Calculated properties

| crystal | space group | experiment | theory | result |
|---|---|---|---|---|
| Sr16Bi7PdPtSc7O48 | P1 | - | DFT (r2SCAN) | formation energy -2.54 eV/atom |
| Hf3AsN3 | P42/mnm | - | DFT (r2SCAN) | volume 15.1 Å³/atom |
| CaPbS2 | Fd-3m | - | r2SCAN+rVV10 | magnetic moment 0.00 μB/atom |
| copper zinc silicon sulfide | P21/m | Cu2ZnSiS4 (wurtz-stannite, Pmn21): smallest direct gap 3.39 eV (single crystal, E perpendicular to c, extrapolated to 0 K, piezoreflectance) | hybrid DFT (HSE06) | computed least direct gap 2.54 eV |